{"compound": "non-crystalline In–Ga–Zn oxide with [In]:[Ga]:[Zn] = 10:1:1", "system": "In atom (bonded to 6 O; 3.85 Å from the defect) (the lower in coupling of 2 such) at an O vacancy (charge +2; the missing O was bonded to 2 In and 1 Zn; nearest metals Zn at 1.7 Å, In at 2.5 Å, In at 2.6 Å, In at 3.4 Å and In at 3.5 Å)", "method": "HSE06 on r²SCAN geometries", "remark": "such values missed their lab check, which had only other elements; a learned potential made the glass; the sign means little, as η is near 1", "quadrupole coupling C_Q of ¹¹⁵In [MHz]": 136}
{"compound": "SnO₂:Se (P42/mnm, 4.17% of the Sn sublattice, [Se] = 1.1×10²¹ cm⁻³)", "system": "periodically repeated neutral dopants, lattice constants fixed at the undoped r2SCAN values, no SOC", "method": "r2SCAN meta-GGA", "remark": "not checked against measurements", "computed mean energy of the impurity band in the gap (above the valence band edge) [eV]": 0.51, "computed bottom of the impurity band in the gap (above the valence band edge) [eV]": 0.24, "computed top of the impurity band in the gap (above the valence band edge) [eV]": 0.58, "filling of the impurity band in the gap [%]": 100, "share on Se of the impurity band in the gap [%]": 18, "share on Se's neighbors of the impurity band in the gap [%]": 57}
{"compound": "H₃O⁺-assisted cleavage of the Si-Si bond in the silicon model cluster Si(SiH₃)₂F-SiH₃ by HF in water", "system": "microsolvated by 3 additional H2O, c(preassociated etchant) = 1 mol/L, associative path", "method": "r²SCAN-D4/SMD//B3LYP-D4", "remark": "this method missed its lab check; in ωB97M-V/SMD it lies below a neighboring minimum, so is no barrier from that side", "Gibbs energy of the first transition state relative to the separated reactants (Si-F forms and 2 H transfers, 25 °C) [kJ/mol]": 58.6}
{"compound": "I loss from adsorbed AlI₃ to give AlI₂* and I* on Al/Sc-terminated Al₃Sc(111) with 16.4 atoms/nm² of predeposited Al", "system": "supercell area of 1.16 nm²", "method": "rev-vdW-DF2", "remark": "this method missed its lab check on clean surfaces' barriers; the surface itself rearranges; counts from the reactant's rearranged layer", "energy of the transition state relative to the gas-phase reactant [eV]": -2.32, "energy of the transition state less that on the clean surface, both relative to the gas [eV]": 0.02}
{"compound": "C dangling bond (backed by three Si, a C adatom over a second-layer C) with added Cl near the interface of SiO2 on the polar faces of 4H-SiC", "system": "depth 0.4 Å in a-SiO₂ from interface 1, on Si-face 4H-SiC (0001)", "method": "r2SCAN meta-GGA", "remark": "one site in one model; the site was built around H, so may be tight; a lower structure may be missing; not checked against measurements", "passivation reaction energy (negative if exothermic) exchanging atoms with Cl2 molecules (Fermi level at mid-gap of 4H-SiC) [eV]": -0.87, "passivation reaction energy (negative if exothermic) from HCl, releasing 1/2 H2 (Fermi level at mid-gap of 4H-SiC) [eV]": 0.09}
{"compound": "wz-GaN:Mg,Ti with 8.33% Mg and 8.33% Ti as percentages of all cation sites", "system": "(0001) film, 0% biaxial strain, Ga₄₀Mg₄Ti₄N₄₈ SQS cell, homogeneous polarization switching via the h-BN-like structure", "method": "r²SCAN+rVV10", "remark": "not checked against measurements", "switching barrier [meV per formula unit]": 456.0, "energy of the reversed state relative to the start, with the dopants left in place [meV per formula unit]": 3.2, "spontaneous polarization (half the charge switched along c) [μC/cm²]": 130.9}
{"compound": "(0001) face of beta-Si₃N₄ carrying 6.0 NH₂ sites and 6.0 NH sites per nm²", "system": "band of the N-H stretch of hydrogen-bonded NH2 bonded to Hf and Si (the lower in wavenumber of 2 such; one mode per cell) at the reacting site after the step N-HfCl3* + NH3 → N-HfCl2(NH2)* + HCl (earlier: HfCl4 binds at N-H and loses Cl as HCl), 1.5 nm² surface cell", "method": "rev-vdW-DF2", "remark": "such values missed their lab check in r2SCAN+rVV10; the product may have lower forms", "harmonic wavenumber [cm-1]": 3079}
{"compound": "solid Co(tmeda)(C3H9SSi)2 (C3H9SSi has SMILES C[Si](C)(C)[S-])", "system": "molecular solid, C2/c, 6 f.u. per primitive cell", "method": "PBE0-D4//rev-vdW-DF2", "remark": "the same calculation in rev-vdW-DF2 missed its lab check on differences between like compounds", "static sublimation energy (no vibrations) [kJ/mol]": 129.4, "sublimation enthalpy at 298 K (estimated as the static energy minus 2RT) [kJ/mol]": 124.4, "D4 dispersion part of the static sublimation energy [kJ/mol]": 122.5}